Calculated properties

trigonal Zn<sub>3</sub>Cd<sub>3</sub>Se<sub>5</sub>Te (space group P3m1) ((0001) in-plane biaxial strain of -0.8%) was studied in GGA-PBEsol, where its electron effective mass equals 0.06 m_e.